First-principles data

Compound & Case & Theory & Remark & Result \\
\hline
bare amorphous HfO$_2$ substrate & reaction [C2H6N]* + HfCl4 → Cl* + [C2H6N]HfCl3* at a full inhibitor layer of (dimethylamino)trimethylsilane (bound by SiMe3(NMe2) → SiC3H9* + C2H6N*; 0.8 per nm²), 1.19 nm² slab cell, gas phase at 10 Pa & transition-state theory on rev-vdW-DF2//r2SCAN+rVV10 & not checked against measurements; a higher saddle may lie on the way; an upper limit; in the adsorbed product the ligand only bridges to the surface; one patch of a glass that a learned potential made; other bonds change too; with estimated vibrations & lg(r$_{net}$ / s⁻¹) per site, competing pathways excluded, T = 150 °C 4.2; lg(r$_{net}$ / s⁻¹) per site, competing pathways excluded, T = 250 °C 4.1; lg(r$_{net}$ / s⁻¹) per site, competing pathways excluded, T = 350 °C 4.1 \\
(2×1)-reconstructed Si$_{0.5}$Ge$_{0.5}$(100) with each dimer atom capped by one H & reaction Si-H* + SiMe3(NMe2) → Si-SiMe3* + HNMe2 (SiMe3(NMe2) = (dimethylamino)trimethylsilane), 1.22 nm² slab cell, gas phase at 10 Pa & transition-state theory on r2SCAN+rVV10 & this method missed its lab check on sticking probabilities; one random arrangement of the alloy; with estimated vibrations & lg(r$_{net}$ / s⁻¹) per site, competing pathways excluded, T = 150 °C -13.0; lg(r$_{net}$ / s⁻¹) per site, competing pathways excluded, T = 250 °C -10.9; lg(r$_{net}$ / s⁻¹) per site, competing pathways excluded, T = 350 °C -9.4; lg(r$_{net}$ / s⁻¹) per site, competing pathways excluded, T = 450 °C -8.4 \\
amorphous SiO$_2$ surface with 4.1 F atoms per nm² & reaction BuSH → SBu* + H* (by S-H scission, opening one of the surface's Si-O bonds; BuSH = butanethiol), 1.45 nm² slab cell, gas phase at 10 Pa & transition-state theory on optB88-vdW//r2SCAN+rVV10 & r2SCAN+rVV10 missed its lab check on sticking probabilities; an unconfirmed saddle; one patch of a glass that a learned potential made; the product can fall back, so it assumes a further step that takes 1 s; the slab has a lower form; with estimated vibrations & lg(r$_{net}$ / s⁻¹) per site, competing pathways excluded, T = 150 °C -11.8; lg(r$_{net}$ / s⁻¹) per site, competing pathways excluded, T = 250 °C -11.1; lg(r$_{net}$ / s⁻¹) per site, competing pathways excluded, T = 350 °C -11.4; lg(r$_{net}$ / s⁻¹) per site, competing pathways excluded, T = 450 °C -11.6 \\
hydroxylated monoclinic ZrO2(-111), with 4.5 bridging OH per nm² & reaction O-H* + Hf(MeCp)2Me(OMe) → O-Hf(MeCp)2(OMe)* + CH4 (Hf(MeCp)2Me(OMe) = methoxo(methyl)bis(methylcyclopentadienyl)hafnium), 1.33 nm² cell, gas at 10 Pa & transition-state theory on r2SCAN+rVV10 & this method missed its lab check on sticking probabilities; includes a rearrangement of the surface; other bonds change too; with estimated vibrations & lg(r$_{net}$ / s⁻¹) per site, competing pathways excluded, T = 150 °C 4.1; lg(r$_{net}$ / s⁻¹) per site, competing pathways excluded, T = 250 °C 4.0; lg(r$_{net}$ / s⁻¹) per site, competing pathways excluded, T = 350 °C 3.2; lg(r$_{net}$ / s⁻¹) per site, competing pathways excluded, T = 450 °C 2.3 \\
bare Mo(110) & reaction MoCl5 → MoCl4* + Cl* at a full inhibitor layer of 2,2,6,6-tetramethyl-3,5-heptanedione (enol) (bound by Hthd → C11H19O2* + ½ H2; 1.3 per nm²), less one molecule per cell,, 1.54 nm² cell, gas at 10 Pa & transition-state theory on r2SCAN+rVV10 & not checked against measurements; an upper limit; with estimated vibrations & lg(r$_{net}$ / s⁻¹) per site, competing pathways excluded, T = 250 °C 4.1; lg(r$_{net}$ / s⁻¹) per site, competing pathways excluded, T = 400 °C 4.1; lg(r$_{net}$ / s⁻¹) per site, competing pathways excluded, T = 550 °C 4.0 \\
clean TiN(100) surface & reaction Ru(tmm)(CO)3 → Ru(tmm)(CO)2* + CO* (Ru(tmm)(CO)3 = tricarbonyl(trimethylenemethane)ruthenium) at a full inhibitor layer of pyridine (bound by pyridine → C5H4N* + ½ H2; 4.5 per nm²), 1.78 nm² slab cell, gas phase at 10 Pa & transition-state theory on optB88-vdW//r2SCAN+rVV10 & not checked against measurements; a by-product's leaving isn't counted; an unconfirmed saddle; its electronic state is in doubt; the product can fall back, so it assumes a further step that takes 1 s; the top may be a constrained point on the way into the layer; with estimated vibrations & lg(r$_{net}$ / s⁻¹) per site, competing pathways excluded, T = 150 °C -23.4; lg(r$_{net}$ / s⁻¹) per site, competing pathways excluded, T = 250 °C -21.6; lg(r$_{net}$ / s⁻¹) per site, competing pathways excluded, T = 350 °C -20.3 \\
amorphous Al2O3 with 7.2 OH per nm², carrying the product of O-H* + Ru(PhEt)(Et-chd) → O-Ru(PhEt)(Et-chd·H)* & reaction Ru(PhEt)(Et-chd·H)* + H2 → Ru(Et-chd·H)(H2)* + PhEt (with further changes of bonds), 1.11 nm² cell, gas at 10 Pa & transition-state theory on HSE06-D3(BJ)//r2SCAN+rVV10 & not checked against measurements; a higher saddle may lie on the way; a lower path may exist; one patch of a glass that a learned potential made; other bonds change too; the slab has a lower form & lg(r$_{net}$ / s⁻¹) per site, competing pathways excluded, T = 150 °C 1.9; lg(r$_{net}$ / s⁻¹) per site, competing pathways excluded, T = 250 °C 2.3; lg(r$_{net}$ / s⁻¹) per site, competing pathways excluded, T = 350 °C 2.5; lg(r$_{net}$ / s⁻¹) per site, competing pathways excluded, T = 450 °C 2.7 \\
bare Cu(111) & reaction Ru(EtCp)2 → C14H17Ru* + H* (by C-H scission; Ru(EtCp)2 = bis(ethylcyclopentadienyl)ruthenium) at a full inhibitor layer of HCOOH (bound by HCOOH → CHO2* + ½ H2; 6.7 per nm²), 1.48 nm² cell, gas at 10 Pa & transition-state theory on optB88-vdW//r2SCAN+rVV10 & not checked against measurements; an unconfirmed saddle; assumes that the H is carried off; the inhibitors move aside, over an unknown barrier; with estimated vibrations & lg(r$_{net}$ / s⁻¹) per site, competing pathways excluded, T = 150 °C -18.9; lg(r$_{net}$ / s⁻¹) per site, competing pathways excluded, T = 250 °C -15.4; lg(r$_{net}$ / s⁻¹) per site, competing pathways excluded, T = 350 °C -13.0 \\